Calculated properties

When polar orthorhombic ZrO₂ (space group Pca2_1) with 3.12% of the cations replaced by Sc and 1.56% of the anions replaced by Cl (stress-free, one quasi-random Zr31ScO63Cl cell, uniform polarization reversal with oxygen crossing the cation planes, through Pbcm) is calculated with HSE06 on r2SCAN+rVV10 geometries, the calculated band-gap energy (at the transition state) is 5.38 eV. We ran DD-r2SCAN on an O substitutional on F in cubic CaF₂ (calcium difluoride) (space group Fm3̄m) (net spin 0 μB at charge +1 and 1 μB at charge 0) (remark: a lower electronic state was found; one vibration describes it poorly; the carrier changes its orbital on the way; such barriers missed their lab check, and real ones can be far lower) and found that its Marcus barrier height for electron trapping at the defect with charge +1 is 0.61 eV and its Marcus barrier for hole capture in charge state 0 is 0.08 eV. When a Ga atom (bonded to 4 O; 3.54 Å from the defect) at an O vacancy (charge +2; the missing O was bonded to 1 In, 2 Ga and 1 Zn; nearest metals In at 2.2 Å, Ga at 2.3 Å, Ga at 2.3 Å, Zn at 2.4 Å and Ga at 3.2 Å) in amorphous 1:2:1 indium-gallium-zinc oxide is calculated with LAK on r2SCAN geometries (remark: such values missed their lab check; a learned potential made the glass; includes a lasting rearrangement of the glass), the quadrupole interaction constant C_Q of the ⁷¹Ga nucleus is 15.1 MHz. When a Ga substitutional on Sb in monoclinic Bi1 Sb1 Te3 (space group P2/m) (an ordered alloy) is calculated with hybrid DFT (HSE06) (remark: an unsure finite-size correction; a charge may not be stable; a lower state may be missing; spin-orbit coupling matters here, and is left out; this method missed its lab check), the (0/2-) transition level above the valence band is 0.43 eV and the (0/2-) transition level below the conduction band is 0.20 eV. When a Mo atom (in C6MoO5; bonded to 6 C) of reacted Mo(CO)6 (split into C6MoO5 (on Al) and O (on Al)) on pristine aluminum (111) substrate (coverage 0.91 per nm²) is calculated with PBEsol ΔSCF on r2SCAN+rVV10 geometries (remark: its lab check passed, but had no case like this; its calibration, in a metal, may not carry over; other products may be lower; less sure for a transition metal in a compound), the Mo 3d5/2 binding energy (referenced to the Fermi level, calibrated to one measured line) is 227.95 eV. When a Ru(CO)₄ adsorbate on Al-terminated RuAl(100) bearing 13.0 H atoms nm⁻² (1.07 nm² cell) is calculated with rev-vdW-DF2 (remark: the layer rearranges into a higher form than its reference, and a lower one may exist; it may split as it lands), the longest C–O bond in the adsorbed species is 1.33 Å. When an O atom (bonded to 4 In; 3.93 Å from the defect) at interstitial H (charge -1; as a hydroxyl; nearest metals In at 2.6 Å, In at 2.7 Å, In at 2.7 Å, In at 2.7 Å and In at 2.9 Å) in am-In₂O₃ is calculated with LAK on r2SCAN geometries (remark: such values missed their lab check; a learned potential made the glass; it may ionize in a larger cell; metals trap two of the electrons, and in HSE06 such forms are almost never as stable as charge +1), the nuclear quadrupole coupling constant C_Q of ¹⁷O is 2.29 MHz. We ran RPBE on an ordered alloy with Ir on 1 of 8 Ti sites in TiN (space group Fm-3m) (neutral Ti7IrN8 cell of symmetry Fm-3m) and found that its average lattice parameter a referred to the host unit cell is 4.294 Å.